DFT results

We ran revTPSS on Bi substituting for Pb in PbSnSeTe (R3m) (25% Bi) and found that its calculated gap between the highest occupied and lowest unoccupied levels is 0.000 eV. We ran PBEsol+U on a neutral O vacancy (next to 3 Mn and 1 Zn) in Zn2Mn3O8 (P63mc) (26-atom cell) and found that its calculated gap between the highest occupied and lowest unoccupied levels is 0.249 eV. When the neutral Ge vacancy (V_Ge) (site 3 of 5) in Ge5N8Si (Pm) (28 atoms per supercell) is calculated with HSE06 hybrid DFT, the calculated gap between the highest occupied and lowest unoccupied levels is 1.434 eV, the net spin magnetic moment per cell is 4 Bohr magnetons and the max. atomic spin moment m_s is 0.621 Bohr magnetons. We ran DFT (PBE) on substitutional Si on the Ga site (Si_Ga) (site 1 of 2) in As3GaIn2 (P3m1) (1 in every 6 substituted) and found that its calculated gap between the highest occupied and lowest unoccupied levels is 0.000 eV.